Calculated properties

Within PBEsol (partly with r2SCAN force constants) + T-matrix and Boltzmann transport, Se replacing O in bixbyite In₂O₃ (q = +4, Se relaxed off-site to a vacancy–interstitial-like geometry, no electron–phonon scattering, defect density 1e20 cm⁻³) (remark: the same calculation in r2SCAN missed its lab check on dopants that give free carriers) is found to have a phonon thermal conductivity at 300 K with the defect's mass mismatch but unchanged force constants of 12.4 W/m-K.